DFT results

[LAK ΔSCF on r2SCAN geometries] amorphous phase of InGaZnO4 (270 K/ps quench), Zn atom (neighbours O at 1.92, 1.94 and 2.03 Å; H at 1.59 Å; nearest metal Zn at 2.82 Å; 1.59 Å from the defect) at interstitial H (charge -1; as H on metal; nearest metals Zn at 1.6 Å, In at 1.8 Å, Zn at 3.0 Å, Ga at 3.2 Å and In at 3.3 Å) (remark: not checked against measurements; a learned potential made the glass; usually not the lowest form at this charge; includes a lasting rearrangement of the glass; without the cell's charged background, about 0.2 eV higher per unit of positive charge): core-level Zn 2p binding-energy shift (relative to its element's mean in the defect-free film) = -0.77 eV